Computed values

Task: estimate the LDA result for ordered WGe0.25Si1.75 (Pmm2).
Answer: formation energy -0.4 eV/atom

Q: What does HSE06 give for SrTaPt (P4/nmm)?
A: The density of states within about 0.2 eV of the Fermi level is 0.667 states/eV per atom, the shear modulus (Hill average) is 30.73 GPa, the Young's modulus (Hill average) is 80.82 GPa, the elastic constant C11 is 157.0 GPa, the elastic constant C12 is 64.73 GPa and the elastic constant C13 is 45.73 GPa.